{"compound": "3.0 HF/nm² adsorbed on hydroxylated monoclinic ZrO₂(-111) with an initial bridging-OH coverage of 4.5 nm⁻²", "system": "cell area 1.33 nm²", "method": "r2SCAN+rVV10", "remark": "a rebuilt layer, which a real surface needn't reach; from a provisional projection", "mean ICOHP of the intact O–Zr back bonds before modification, for surface O bonded to 1 H of the added atoms [eV]": -4.12, "post-modification mean ICOHP of surviving back bonds to Zr at surface O bonded to 1 added H [eV]": -2.87}